With r2SCAN+U, we obtain for CaFeO2 (space group I41/amd) a computed band gap of 1.74 eV.

With r2SCAN+rVV10, we obtain for BaMnS3 (space group P63/mmc, No. 194) a net magnetic moment of 0.00 μB per atom.

Calculations on Rh3CdB (space group Pm-3m, No. 221) with r2SCAN meta-GGA yield a net magnetic moment of 0.00 μB per atom.

Calculations on YFe2Co3 (space group P6/mmm, No. 191) (transition: Curie) with r2SCAN linear response, Monte Carlo yield a Curie temperature by linear response of 1912 K.

With DFT (PBE), we obtain for Ba2La3Ti3O12 (space group P4/mmm, No. 123) a density of 5.88 g/cm³, an energy above competing phases of 98 meV/atom, a cohesive energy of 6.62 eV/atom and a states at Fermi level of 0.14 per eV per atom.

With r2SCAN+rVV10, we obtain for KNiIO6 (space group P312, No. 149) a volume of 14.1 Å³ per atom.

With r2SCAN meta-GGA, we obtain for elpasolite Cs2NaGdCl6 a density of 3.47 g/cm³, an energy above competing phases of -25 meV/atom and a cohesive energy of 3.88 eV/atom. In experiments on Cs2NaGdCl6 (Fm-3m), the density is 3.52 g/cm³.

Calculations on Li4PtZnGe2 (space group R3m, No. 160) with r2SCAN meta-GGA yield a shear modulus of 40 GPa and a Young's modulus of 102 GPa.